Ca3MgTe4 in R-3m, #166, (01-18) slab by r2SCAN+rVV10 → VBM depth below vacuum 5.0 eV
VIr2Pt6 in P-31m by r2SCAN → heat of formation -0.2 eV atom⁻¹
Ta4PtZn2 in Cmmm, #65, (111) slab by r2SCAN → E_surf 2.6 J/m^2
Pd4Pt5Bi in I4/mmm, #139 by r2SCAN+rVV10 → mass per unit volume 16.97 g/cc, decomposition energy ΔEd (compound minus competing phases) 11 meV atom⁻¹, cohesive energy per atom 5.20 eV atom⁻¹, DOS(EF) 0.96 per eV per atom